First-principles data

[r2SCAN with semicore states] indium zinc oxide (amorphous, 5 In per 1 Zn), O atom (bonded to 3 In and 1 Zn at 2.00 to 2.22 Å), defect-free, melt-quenched sample 7 (remark: such values missed their lab check; a learned potential made the glass): quadrupole coupling C_Q of ¹⁷O = 1.46 MHz
[LAK on r2SCAN geometries] Ga₂O₃ with an amorphous structure, O atom (bonded to 3 Ga; 3.45 Å from the defect) at an O vacancy (charge 0; the missing O was bonded to 3 Ga; nearest metals Ga at 1.7 Å, Ga at 1.7 Å, Ga at 2.1 Å, Ga at 3.1 Å and Ga at 3.2 Å) (remark: such values missed their lab check; a learned potential made the glass): quadrupole coupling C_Q of ¹⁷O = 5.13 MHz
[HSE06 on r2SCAN geometries] amorphous In-Ga-Zn-O (In:Ga:Zn = 1:3:6), O atom (bonded to 2 Ga and 2 Zn; to 1 Ga and 2 Zn without the defect; 3.59 Å from the defect) at an O vacancy holding one H (charge -1; as H on metal; the missing O was bonded to 4 Zn; nearest metals Zn at 1.6 Å, Zn at 1.8 Å, Zn at 1.8 Å, Zn at 2.3 Å and Zn at 3.1 Å) (remark: such values missed their lab check; a learned potential made the glass; metals trap two of the electrons, and in HSE06 such forms are almost never as stable as charge +1): quadrupole coupling C_Q of ¹⁷O = -2.56 MHz
[LAK on r2SCAN geometries] amorphous In-Ga-Zn-O (In:Ga:Zn = 1:3:2), O atom (bonded to 2 Ga and 2 Zn; 3.48 Å from the defect) at interstitial H (charge -1; as a hydroxyl; nearest metals Zn at 2.4 Å, Ga at 2.4 Å, In at 2.7 Å, Zn at 2.8 Å and Zn at 2.8 Å) (remark: such values missed their lab check; a learned potential made the glass; metals trap two of the electrons, and in HSE06 such forms are almost never as stable as charge +1): quadrupole coupling C_Q of ¹⁷O = 2.87 MHz
[HSE06 on r2SCAN geometries] gallium zinc oxide (amorphous, 5 Ga per 1 Zn), O atom (bonded to 3 Ga; 3.75 Å from the defect) at interstitial H (charge +1; as a hydroxyl; nearest metals Ga at 2.3 Å, Ga at 2.3 Å, Ga at 2.5 Å, Ga at 3.3 Å and Ga at 3.3 Å) (remark: such values missed their lab check; a learned potential made the glass): quadrupole coupling C_Q of ¹⁷O = 4.80 MHz
[LAK on r2SCAN geometries] amorphous In-Ga-Zn-O (In:Ga:Zn = 1:4:1), O atom (bonded to 2 Ga and 1 Zn; to 2 Ga and 2 Zn without the defect; 2.93 Å from the defect) at an O vacancy holding two H (charge 0; as two H on metals; the missing O was bonded to 1 In, 1 Ga and 1 Zn; nearest metals Zn at 2.1 Å, Ga at 2.2 Å, In at 2.6 Å, Ga at 2.8 Å and Zn at 3.1 Å) (remark: such values missed their lab check; a learned potential made the glass): quadrupole coupling C_Q of ¹⁷O = 4.52 MHz
[LAK on r2SCAN geometries] amorphous Ga-Zn oxide (Ga:Zn = 1:1), O atom (neighbours Ga at 1.84 Å (which has 4 O), Ga at 1.93 Å (5 O), Zn at 2.12 Å (3 O), Zn at 2.23 Å (4 O); 2.57 Å from the defect) at interstitial H (charge -1; as H on metal; nearest metals Zn at 1.7 Å, Zn at 1.7 Å, Zn at 2.8 Å, Zn at 3.1 Å and Ga at 3.2 Å) (remark: such values missed their lab check; a learned potential made the glass; usually not the lowest form at this charge): quadrupole coupling C_Q of ¹⁷O = 3.71 MHz, field-gradient asymmetry η = 0.74
[r2SCAN with semicore states] indium zinc oxide (amorphous, 2 In per 1 Zn), O atom (bonded to 3 In and 1 Zn at 1.95 to 2.26 Å), defect-free, melt-quenched sample 6 (remark: such values missed their lab check; a learned potential made the glass): quadrupole coupling C_Q of ¹⁷O = 2.14 MHz
[HSE06 on r2SCAN geometries] amorphous In-Zn oxide (In:Zn = 1:2), O atom (bonded to 2 In and 2 Zn; to 1 In and 3 Zn without the defect; 3.03 Å from the defect) at an O vacancy with one H 3.9 Å away (charge -1; as H on metal; the missing O was bonded to 1 In and 3 Zn; the metals nearest to the vacant site are In at 1.7 Å, Zn at 1.8 Å, In at 2.4 Å, In at 2.5 Å and Zn at 3.2 Å) (remark: such values missed their lab check; a learned potential made the glass; it may ionize in a larger cell; metals trap two of the electrons, and in HSE06 such forms are almost never as stable as charge +1; includes a lasting rearrangement of the glass): quadrupole coupling C_Q of ¹⁷O = 2.83 MHz
[r²SCAN] amorphous In-Ga-Zn oxide (In:Ga:Zn = 2:3:1), O atom (bonded to 3 Ga; 3.21 Å from the defect) at interstitial H (charge -1; as H on metal; nearest metals Zn at 1.6 Å, Ga at 1.7 Å, Ga at 3.2 Å, Ga at 3.5 Å and Zn at 3.6 Å) (remark: such values missed their lab check; a learned potential made the glass; usually not the lowest form at this charge): quadrupole coupling C_Q of ¹⁷O = 6.19 MHz, field-gradient asymmetry η = 0.34
[LAK on r2SCAN geometries] amorphous In-Ga oxide (In:Ga = 1:5), O atom (of a hydroxyl; neighbours Ga at 2.00 Å (which has 5 O), In at 2.22 Å (6 O), In at 2.32 Å (5 O); H at 0.991 Å; 0.99 Å from the defect) at interstitial H (charge +1; as a hydroxyl; nearest metals Ga at 2.5 Å, Ga at 2.6 Å, In at 2.8 Å, Ga at 2.8 Å and In at 2.9 Å) (remark: such values missed their lab check; a learned potential made the glass): quadrupole coupling C_Q of ¹⁷O = -5.24 MHz, field-gradient asymmetry η = 0.73
[LAK on r2SCAN geometries] indium gallium oxide (amorphous, 3 In per 1 Ga), O atom (neighbours Ga at 1.86 Å (which has 3 O), In at 2.06 Å (5 O), In at 2.21 Å (5 O); 2.45 Å from the defect) at an O vacancy holding one H (charge -1; as H on metal; the missing O was bonded to 2 In and 2 Ga; nearest metals Ga at 1.8 Å, In at 2.3 Å, In at 2.6 Å, Ga at 3.4 Å and Ga at 3.5 Å) (remark: such values missed their lab check; a learned potential made the glass; the structure isn't a minimum in HSE06; it may ionize in a larger cell; metals trap two of the electrons, and in HSE06 such forms are almost never as stable as charge +1; includes a lasting rearrangement of the glass): quadrupole coupling C_Q of ¹⁷O = 5.73 MHz, field-gradient asymmetry η = 0.29
[LAK on r2SCAN geometries] gallium zinc oxide (amorphous, 1 Ga per 2 Zn), O atom (bonded to 1 Ga and 2 Zn; 3.91 Å from the defect) at an O vacancy (charge 0; the missing O was bonded to 1 Ga and 3 Zn; nearest metals Ga at 1.4 Å, Zn at 2.0 Å, Zn at 2.4 Å, Zn at 2.5 Å and Ga at 3.4 Å) (remark: such values missed their lab check; a learned potential made the glass; includes a lasting rearrangement of the glass): quadrupole coupling C_Q of ¹⁷O = 4.96 MHz
[r2SCAN with semicore states] amorphous In-Ga-Zn-O (In:Ga:Zn = 1:1:2), O atom (bonded to 2 Ga and 2 Zn at 1.91 to 2.05 Å), defect-free, melt-quenched sample 7 (remark: such values missed their lab check; a learned potential made the glass): quadrupole coupling C_Q of ¹⁷O = -1.14 MHz
[LAK on r2SCAN geometries] amorphous In-Ga-Zn-O (In:Ga:Zn = 5:1:6), O atom (bonded to 3 In and 1 Zn; 2.90 Å from the defect) at an O vacancy holding one H (charge -1; as H on metal; the missing O was bonded to 3 In and 1 Ga; nearest metals In at 2.2 Å, In at 2.6 Å, Ga at 2.7 Å, In at 2.8 Å and In at 3.3 Å) (remark: such values missed their lab check; a learned potential made the glass; it may ionize in a larger cell; metals trap two of the electrons, and in HSE06 such forms are almost never as stable as charge +1): quadrupole coupling C_Q of ¹⁷O = -2.78 MHz
[r²SCAN] amorphous In-Ga-Zn-O (In:Ga:Zn = 3:2:1), O atom (bonded to 2 In and 1 Ga; 2.93 Å from the defect) at an O vacancy holding one H (charge -1; as H on metal; the missing O was bonded to 4 In; nearest metals In at 1.9 Å, In at 2.1 Å, In at 2.4 Å, In at 2.9 Å and Ga at 3.5 Å) (remark: such values missed their lab check; a learned potential made the glass; it may ionize in a larger cell; metals trap two of the electrons, and in HSE06 such forms are almost never as stable as charge +1): quadrupole coupling C_Q of ¹⁷O = 5.35 MHz, field-gradient asymmetry η = 0.23